Computed values

When a neutral La-on-Ca antisite in CaLa3Pt2 (space group Pmc21) (24-atom cell, from the pure elements) is calculated with r²SCAN, the E_f is -0.16 eV.

When the (11-20) surface of KZnP (space group P63/mmc) (8.1 Å film) is calculated with PBEsol+D3(BJ), the surface energy σ is 0.99 J/m^2.

We ran GGA-PBEsol on Cd2GeTe4 (space group I-42m, tetragonal) (remark: doubtful) and found that its electron effective mass m* is 0.63 m_e.

When a freestanding sheet of VPt2S4Te2 (space group C2/m, monoclinic) (2-layer-thick film) is calculated with DFT-LDA, the magnetic moment per atom is 0.12 Bohr magnetons per atom.

We ran r²SCAN on Fe substituting for Ni in PdNiZn5 (space group P4/mmm) (1 in 4) (remark: doubtful) and found that its ΔE_sub is 1.13 eV.

We ran DFT-LDA on a neutral vacant nickel site in Ni2H (space group P-3m1, trigonal) (periodic cell with 27 atoms) and found that its N(E) within ~0.4 eV of EF is 1.377 states/eV per atom, its spin polarisation of the electronic states near the Fermi level is -15.87 % and its maximum spin magnetic moment on a single atom is 0.218 μ_B.

When the (100) surface of RuCoNi (space group C2/m) (5.2 Å film) is calculated with HSE, the calculated band-gap energy is 0.00 eV.

When the (100) surface of U3O8 (space group Cmmm) (3.5 Å film) is calculated with PBEsol+U, the magnetic moment per atom is 0.18 Bohr magnetons per atom.